Computed values

PBEsol predicts that MgTiCuIn (P4mm) has a Debye temperature (elastic) of 340.4 K.

r²SCAN gives Au6Bi3Te2Se (Cm, #8) a Debye temperature (elastic) of 137.0 K.

PBEsol gives Sr4Pt (P2/m, #10) a Debye temperature (elastic) of 133.5 K.

PBEsol gives HfPdGa (P-6m2, #187) a Debye temperature (elastic) of 292.9 K.

GAM predicts that B3N2P (I-4m2, #119) has a Debye temperature (elastic) of 1458 K.

r²SCAN gives BeCuGaSe3 (Cm, #8) a Debye temperature (elastic) of 329.8 K.

BEEF-vdW gives AgScS2 (P-4m2, #115) a Debye temperature (elastic) of 191.8 K.

SevenNet-0 (machine-learned potential) predicts that V8Ni3Pd (C2/m, #12) has a Debye temperature (elastic) of 295.7 K.

PBEsol predicts that YNi4Al (Cmmm, #65) has a Debye temperature (elastic) of 449.4 K. When YNi4Al (Haucke compound, P6/mmm) is measured, the Debye temperature is 449.4 K (polycrystal, calorimetric, low-temperature calorimetry).

PET-OMAD-S (machine-learned potential) predicts that Mg2Ge4TeS2Se3 (Cm, #8) has a Debye temperature (elastic) of 263.1 K.

r²SCAN predicts that orthorhombic PbBr2 has a Debye temperature (elastic) of 115.5 K.

Stillinger-Weber (force field) gives Cd4SSeTe2 (Amm2) a Debye temperature (elastic) of 226.1 K.

r²SCAN predicts that ZrNiSi (Pnma, #62) has a Debye temperature (elastic) of 539.9 K.

HSE06 predicts that Ir3Si (P4/mmm, #123) has a Debye temperature (elastic) of 351.3 K.

PBEsol predicts that Ta2TiVSi4 (Pmm2, #25) has a Debye temperature (elastic) of 392.0 K.

r²SCAN gives Rb2LiIrCl6 (I4/m, #87) (remark: doubtful) a Debye temperature (elastic) of 213.2 K.

optPBE-vdW predicts that MgZn5S4Se2 (P3m1, #156) has a Debye temperature (elastic) of 308.2 K.

vdW-DF3-opt2 predicts that CsRbV2N4 (F-43m, #216) has a Debye temperature (elastic) of 392.6 K.

PBEsol predicts that Cu2GaAlTe4 (I-4, #82) has a Debye temperature (elastic) of 238.5 K.

SOGGA predicts that CsMgH2F (P4/mmm, #123) has a Debye temperature (elastic) of 393.0 K.

PBEsol predicts that TiIrCo2 (P4/mmm, #123) has a Debye temperature (elastic) of 492.4 K.

HSEsol gives TiTa2C2 (Immm, #71) a Debye temperature (elastic) of 488.9 K.

PBEsol gives MgScIrCu (F-43m, #216) a Debye temperature (elastic) of 291.6 K.

HSE06 predicts that Sc2IrPd (P4/mmm, #123) has a Debye temperature (elastic) of 326.4 K.

PBEsol gives Sn2SiGeO8 (I-4m2) a Debye temperature (elastic) of 555.8 K.

HISS gives V5Au (Cmmm, #65) a Debye temperature (elastic) of 391.6 K.

HSE06 predicts that CdB2SiO6 (R-3, #148) has a Debye temperature (elastic) of 670.5 K.

r²SCAN gives MgGeN2 (I-42d, #122) a Debye temperature (elastic) of 649.7 K.

PBEsol predicts that SrLaPSe (R3m, #160) has a Debye temperature (elastic) of 291.6 K.

PBEsol gives GaAlBSb3 (Imm2) a Debye temperature (elastic) of 296.2 K.

PBEsol predicts that Ga4B3As7 (R3m, #160) has a Debye temperature (elastic) of 411.1 K.

PBEsol gives MoNi2Al (P4/mmm) a Debye temperature (elastic) of 503.5 K.